Computed values

Cs2V5O13 [I4mm], neutral oxygen vacancy defect (site 1 of 4), 40 atoms per supercell, pure elements as reference by HSE06 (remark: doubtful: it includes the strain energy of another functional's geometry) → energy of formation 3.7 eV
ordered Zr0.5Ti1.5N [Amm2], neutral titanium vacancy defect (site 2 of 2), 24 atoms per supercell, pure elements as reference by PBEsol → energy of formation 4.3 eV
Sc3Bi2Se [C2/m], neutral bismuth vacancy defect (site 3 of 3), 36 atoms per supercell, pure elements as reference by LDA (remark: doubtful: it includes the strain energy of another functional's geometry) → energy of formation 3.1 eV
ordered Ga0.8Al0.2Sb [Cm], neutral antimony vacancy defect (site 3 of 5), 30 atoms per supercell, pure elements as reference by LDA (remark: doubtful: it includes the strain energy of another functional's geometry) → energy of formation 3.1 eV
CaZn3F8 [Cm], neutral fluorine vacancy defect (site 5 of 8), 36 atoms per supercell, pure elements as reference by HSE06 (remark: doubtful: it includes the strain energy of another functional's geometry) → energy of formation 6.0 eV
Ba2MgCu3As4 [P-4m2], neutral copper vacancy defect (5-fold site), 30 atoms per supercell, pure elements as reference by SevenNet-l3i5 (machine-learned potential) → energy of formation 0.4 eV
GeNO2 [Pm], neutral N vacancy (site 1 of 2), 32-atom cell, from the pure elements by LDA (remark: doubtful: it includes the strain energy of another functional's geometry) → energy of formation 5.7 eV
ordered LaZn2Ga0.5Al1.5 [P-4m2], neutral aluminum vacancy defect (5-fold site), 30 atoms per supercell, pure elements as reference by PET-MAD-S 1.6 (machine-learned potential) → energy of formation 0.9 eV
Rb2Ag2ZrSe2Te2 [C2], neutral Se interstitial, 36-atom cell, from the pure elements by PET-OMat-S (machine-learned potential) → energy of formation 0.4 eV
YSc4 [C2/m], neutral Sc vacancy, 30-atom cell, Y-rich by HSE06 (remark: doubtful: it includes the strain energy of another functional's geometry) → energy of formation 1.5 eV
AlBN2 [R3m], neutral boron-on-aluminum antisite, 52 atoms per supercell, pure elements as reference by LDA (remark: doubtful: it includes the strain energy of another functional's geometry) → energy of formation 0.0 eV
ScNiF5 [C2/c], neutral fluorine vacancy defect (3-fold site), 28 atoms per supercell, pure elements as reference by r2SCAN+rVV10 (remark: not the ground state; doubtful: it includes the strain energy of another functional's geometry) → energy of formation 5.2 eV
ordered Cd0.25Hg0.25Zn0.5Te [Pmm2], neutral zinc vacancy defect, 32 atoms per supercell, pure elements as reference by LDA (remark: doubtful) → energy of formation 1.5 eV
MgSc2Ru4Al [P4/mmm], neutral magnesium vacancy defect, 32 atoms per supercell, pure elements as reference by PBEsol → energy of formation 3.3 eV
BaCuCrAs2 [I-4m2], neutral chromium-on-copper antisite, 25 atoms per supercell, pure elements as reference by PBEsol (remark: doubtful) → energy of formation 0.3 eV
Ti2Ir2Sn [P4/mbm], neutral titanium vacancy defect, 30 atoms per supercell, pure elements as reference by PBEsol → energy of formation 3.9 eV
HfPd5Cu2 [C2/m], neutral palladium vacancy defect (next to 4 Hf and 8 Pd), 32 atoms per supercell, pure elements as reference by optPBE-vdW (remark: doubtful: it includes the strain energy of another functional's geometry) → energy of formation 1.8 eV
Cu5Ge [Cmmm], neutral germanium-on-copper antisite (site 1 of 3), Ge-rich environment, 36 atoms per supercell by r²SCAN (remark: doubtful) → energy of formation 0.9 eV
cotunnite-type MnF2 [Pnma], neutral fluorine vacancy defect (3-fold site), Mn-rich environment, 24 atoms per supercell by HSE06 (remark: not the ground state; doubtful: it includes the strain energy of another functional's geometry) → energy of formation 1.3 eV
Nb4Ru [P-1], neutral hydrogen interstitial defect, Ru-rich environment, 35 atoms per supercell by optB88-vdW (remark: doubtful: it includes the strain energy of another functional's geometry) → energy of formation 0.1 eV
WCr2 [Fd-3m], neutral chromium-on-tungsten antisite, Cr-rich environment, 24 atoms per supercell by r²SCAN (remark: doubtful) → energy of formation 1.2 eV
Y4N2S2Se [C2/m], neutral selenium-on-sulfur antisite, 27 atoms per supercell, pure elements as reference by HSE06 (remark: doubtful: it includes the strain energy of another functional's geometry) → energy of formation 0.3 eV
FePd7 [Fm-3m], neutral palladium-on-iron antisite, Fe-rich environment, 32 atoms per supercell by HSE06 (remark: doubtful: it includes the strain energy of another functional's geometry) → energy of formation 1.0 eV
MgNbPd6 [P4/mmm], neutral palladium vacancy defect (next to 4 Mg and 8 Pd), 32 atoms per supercell, pure elements as reference by r2SCAN+SOC (remark: doubtful: it includes the strain energy of another functional's geometry) → energy of formation 1.7 eV
Cd5ZnS2Te4 [P3m1], neutral tellurium vacancy defect (site 3 of 4), 48 atoms per supercell, pure elements as reference by HSE06 (remark: doubtful: it includes the strain energy of another functional's geometry) → energy of formation 2.7 eV
BeCdZnTe3 [P3m1], neutral Cd-on-Zn antisite, 24-atom cell, from the pure elements by PET-OMAD-S (machine-learned potential) → energy of formation 0.2 eV
In2GaP2As [Cm], neutral In-on-Ga antisite (next to 1 As and 3 P), 36-atom cell, from the pure elements by r²SCAN → energy of formation 0.1 eV
KInW2O8 [P-3m1], neutral oxygen vacancy defect (1-fold site), 36 atoms per supercell, pure elements as reference by HSE06 (remark: doubtful: it includes the strain energy of another functional's geometry) → energy of formation 4.6 eV
LiCuIn2S4 [I-4], neutral indium-on-copper antisite, 40 atoms per supercell, pure elements as reference by r²SCAN → energy of formation 1.6 eV
In6P2As3Sb [P-4m2], neutral indium vacancy defect (site 2 of 3), 24 atoms per supercell, pure elements as reference by r²SCAN → energy of formation 2.6 eV
Ba6HfO8 [Fm-3m], neutral barium self-interstitial, 30 atoms per supercell, pure elements as reference by r²SCAN → energy of formation 1.2 eV
TiSnS4 [P2221], neutral Ti vacancy, 24-atom cell, from the pure elements by HSE06 (remark: doubtful: it includes the strain energy of another functional's geometry) → energy of formation 6.0 eV